DFT results

DFT-r2SCAN gives Zn_Cu at the (111) intrinsic stacking fault in Cu (copper) [Fm-3m] a QTAIM charge of Zn in the site adjacent to the fault plane of 0.24 e, a shortest interatomic distance from Zn at the site adjacent to the fault plane (closest site) of 2.541 Å, a QTAIM charge of Zn at a site remote from the fault of 0.24 e, a nearest-neighbor distance of Zn far from the fault of 2.543 Å and a defect relaxation volume away from the fault, in the bulk-like region of 1.8 Å3.
ωB97M-V//ωB97X-D3(BJ) gives the dissociative (e,2e) ionization of gas-phase P(NH2) to NH2⁺ and neutral P (remark: not checked against measurements; a ground state's spin is unsure) a thermochemical threshold at 0 K of 14.33 eV.
PBE0-D3(BJ)//ωB97X-D3(BJ) gives the gas-phase ion-pair formation e⁻ + RhCp(CO)(py) → Rh(CO)(py)⁺ + Cp⁻ + e⁻ (py: pyridine) (remark: not checked against measurements; a ground state's spin is unsure) a thermochemical threshold at 0 K of 7.71 eV.
RPBE//r2SCAN+rVV10 gives the reaction AlMe2(OiPr) → C5H12AlO* + H* (by C-H scission; AlMe2(OiPr) = isopropoxodimethylaluminium) on pristine Mo(110) (1.12 nm² supercell) (remark: r2SCAN+rVV10 missed its lab check on barriers; a lower path may exist; other bonds change too) an Ea from the adsorbed state of 0.37 eV, a transition-state energy referenced to the reactants at infinite separation of -0.45 eV and a largest barrier from a minimum on the path itself of 0.50 eV.
ωB97M-V//ωB97X-D3(BJ) predicts that the exit-channel complex of the protolysis Rh(CH2CHCH2)3(g) + CH3OH(g) → Rh(CH2CHCH2)2(CH3O)(g) + CH3CHCH2(g) (singlet state) (remark: not checked against measurements) has a H(298 K) − ΣH(free reactants, 298 K) of 7.2 kJ mol⁻¹.
DFT-r2SCAN gives polar orthorhombic (Pca21) Hf0.5Zr0.5O2 with Ga on 6.25% of the cation sites and compensating vacancies on 1.56% of the O sites ((001) film at +2% biaxial strain, one quasi-random Hf15Zr15Ga2O63 cell, single domain, axis 1 the long one and 3 along the polarization as counted from fluorite) (remark: not checked against measurements) a d33,f along the film normal of -5.43 pm/V.
CCSD(T)//ωB97X-D3(BJ) gives the dissociative attachment process e + SiHFI2 → H⁻ + SiFI2 in the gas phase (remark: not checked against measurements) a thermochemical threshold at 0 K of 3.03 eV.
rev-vdW-DF2 predicts that the cyclo[C(CH3)(SiH3)CHCHCHCH] ring adsorbed on Si-terminated PtSi(011) (b < a < c setting) (remark: this method missed its lab check) has an E_ads (negative if bound) of -1.81 eV and a ΔE_form with CH4, SiH4 and H2 gases as the energy reference of 4.80 eV.
DFT-r2SCAN gives a Ga atom (neighbours O at 1.83, 1.86, 1.86 and 1.86 Å; nearest metal Zn at 2.87 Å; 2.44 Å from the defect) at interstitial H (charge +1; as a hydroxyl; nearest metals Ga at 2.4 Å, In at 2.5 Å, Zn at 2.8 Å, Ga at 2.9 Å and In at 3.4 Å) in amorphous In-Ga-Zn oxide (In:Ga:Zn = 2:2:1) (remark: such values missed their lab check; a learned potential made the glass) a ⁷¹Ga QCC (C_Q) of -12.6 MHz and an asymmetry parameter of the nuclear quadrupole interaction of 0.25.
r2SCAN+rVV10 gives P42/nmc-phase Hf0.5Zr0.5O2 with 6.25% Y cation substitution, charge-compensated by vacancies on 1.56% of O sites, plus uncompensated vacancies on another 3.12% of O sites (unstressed, disorder represented by a single Hf15Zr15Y2O61 quasirandom cell) a crystallographic density of 8.103 g/cc and an effective frequency of the polar lattice vibrations of 221 cm^-1.
r2SCAN + a Boltzmann size-effect model predicts that Al4Ca [I4/mmm] ((111) single crystal, transport along [1-10], fully diffuse surface scattering (p = 0)) (remark: not checked against measurements; its bulk resistivity comes from a calculation that missed its lab check) has an electrical resistivity at T = 295 K for a square cross-section interconnect line with 5 nm width of 45.4 μΩ-cm, an electrical resistivity at T = 295 K for a square cross-section interconnect line with 10 nm width of 31.4 μΩ-cm and an electrical resistivity at T = 295 K for a square cross-section interconnect line with 20 nm width of 24.4 μΩ-cm.
RPBE on r2SCAN geometries gives W diffusing by the vacancy mechanism in Nb2N (niobium subnitride) [P-31m] (at a Nb lattice site with a paired Nb vacancy, rich limits bounded by the pure elements or by spontaneously forming vacancies, no competing compounds included) (remark: the same calculation in r2SCAN missed its lab check; diffusion in real samples may be far faster) a Nb-rich activation energy for diffusion via equilibrium vacancies of 5.90 eV and a N-rich activation energy for diffusion via equilibrium vacancies of 4.68 eV.